Calculated properties

[PET-OMat-S (machine-learned potential)] Pd2Au3In8 [Cmmm]: lowest optical phonon at the zone centre (negative if imaginary) = 22.42 cm⁻¹
[DFT-PBEsol] Al2TeSe4 [I4/m]: lowest optical phonon at the zone centre (negative if imaginary) = 92.72 cm⁻¹, mean electronic relative permittivity = 9.591, long-wavelength refractive index (mean over directions) = 3.097
[DFT (LDA)] BaSnNb2O8 [C2/m], (110) surface, 10.0 Å film: computed band gap = 3.51 eV
[optB88-vdW] PdCuLaSb2 [P4/nmm], neutral antimony vacancy (V_Sb) (4-fold site), periodic cell with 40 atoms: density of states within about 0.4 eV of the Fermi level = 0.398 states/eV per atom
[DFT (LDA)] Ag2Y3Si4 [C2/m], neutral silver vacancy (V_Ag), periodic cell with 27 atoms: density of states within about 0.4 eV of the Fermi level = 0.404 states/eV per atom
[DFT-r2SCAN] (0001)-oriented Ni3Nb surface [P63/mmc], film 4.3 angstroms in thickness: mean distance to the nearest neighbour = 2.437 Å, distance between the film's outermost nuclei = 2.120 Å, shortest distance between two atoms = 2.437 Å
[PET-OMAD-S (machine-learned potential)] Zr2RhAu6 [C2/m], (010) surface, 3.8 Å film: surface energy = 1.60 J/m²
[DFT-r2SCAN] Ag2MgGeS4 [I-4], tin at the germanium position (Sn_Ge), substitution level 1/5: lattice constant a = 5.768 Å, lattice constant c = 10.90 Å, mean distance from the doped site to its 4 nearest neighbours = 2.408 Å, change in volume per atom = 1.302 %
[PET-OMat-S (machine-learned potential)] Cu3Ag4 [I4mm]: volume = 15.2 Å³ per atom
[DFT-r2SCAN] Al6PdGe2 [P31m], neutral aluminum vacancy (V_Al) (12-fold site), 27-atom supercell, referenced to the pure elements: defect formation energy = 0.07 eV
[EAM (force field)] (1 1 0)-oriented ordered MgZr0.5Ti0.5 surface [P4mm], film 10.5 angstroms in thickness: surface energy = 1.02 J/m²
[DFT-PBEsol] PbCO2Cl [C2/m], tellurium at the chlorine position (Te_Cl), substitution level 1/8: net spin moment of the cell = 1 μB, largest spin moment on one atom = 0.519 μB
[PET-OMat-S (machine-learned potential)] ordered In0.25Al0.75P [Pm], boron at the aluminum position (B_Al) (site 2 of 3), substitution level 1/12: substitution energy = 1.58 eV
[r2SCAN+D3(BJ)-ATM] AlY3Mg2 [P-3m1], gold at the magnesium position (Au_Mg), substitution level 1/12: substitution energy = -1.46 eV
[DFT-HSE06] Pd6Au5In [Immm]: computed band gap = 0.00 eV
[LAK] (1 1 0)-oriented CoCaLiH6 surface [F-43m], film 4.7 angstroms in thickness: ionization potential = 5.19 eV
[DFT-PBEsol] Ti2MoGe2Si4 [C222], (001) surface, 6.5 Å film: work function = 3.82 eV
[r2SCAN+SOC] PtCoRuV [Pmmm], neutral platinum-on-vanadium antisite (Pt_V), 32-atom supercell, referenced to the pure elements (remark: doubtful: it includes the strain energy of another functional's geometry): defect formation energy = 2.13 eV
[r2SCAN+SOC] Pt2Ta3ZrGe4 [Cm] (remark: doubtful: it includes the strain energy of another functional's geometry): energy of mixing from Zr2PtGe2 and Ta2PtGe2 in the C2/m structure = 18.02 meV/atom
[DFT-r2SCAN] MnBi2Pd3O8 [P-1], tin at the bismuth position (Sn_Bi), substitution level 1/4: density of states within about 0.4 eV of the Fermi level = 0.148 states/eV per atom, spin polarisation near the Fermi level = 11.36 %, net spin moment of the cell = 5.768 μB, largest spin moment on one atom = 2.653 μB
[DFT-r2SCAN] (1 0 0)-oriented NiMnYGe2 surface [I-4m2], film 4.0 angstroms in thickness: density of states within about 0.2 eV of the Fermi level = 0.395 states/eV per atom, spin polarisation near the Fermi level = 50.50 %, largest spin moment on one atom = 4.111 μB
[DFT-r2SCAN] Ru3HfC [Pm-3m], fluorine at the carbon position (F_C), substitution level 1/8: substitution energy = 3.45 eV
[DFT-PBEsol] La2Mg [I4/mmm]: density of states within about 0.4 eV of the Fermi level = 1.197 states/eV per atom
[DFT-r2SCAN] Ti2ZnGe3 [Amm2], (010) surface, 5.5 Å film: mean distance to the nearest neighbour = 2.586 Å, shortest distance between two atoms = 2.527 Å
[DFT-PBEsol] Li12As2BiP [Imm2]: volume = 16.5 Å³ per atom
[r2SCAN+SOC] Pb3S2Se [P4/mmm], neutral lead vacancy (V_Pb) (next to 6 S), 24-atom supercell, referenced to the pure elements (remark: doubtful: it includes the strain energy of another functional's geometry): defect formation energy = 2.52 eV
[DFT-PBEsol] Pd3HfSc2Ge3 [Amm2]: elastic Debye temperature = 328.4 K
[DFT-r2SCAN] RuSc6P2 [P31m], neutral scandium vacancy (V_Sc) (12-fold site), 27-atom supercell, referenced to the pure elements: defect formation energy = 1.46 eV
[DFT-HSE06] CuAu3 [Pm-3m], niobium at the copper position (Nb_Cu), substitution level 1/8: substitution energy = 1.17 eV
[DFT-HSE06] SnIn2CdAs2P2 [Fmm2] (remark: doubtful: it includes the strain energy of another functional's geometry): energy of mixing from CdIn2SnAs4 and CdIn2SnP4 in the I-42m structure = 5.334 meV/atom
[optB88-vdW] lutetium fluoride (LuF3) [Pm-3m]: computed band gap = 6.19 eV
[DFT-r2SCAN] Cu3Au-type Ni3Mn, iron at the nickel position (Fe_Ni), substitution level 1/24: lattice constant a = 3.557 Å, mean distance from the doped site to its 12 nearest neighbours = 2.531 Å, change in volume per atom = 0.745 %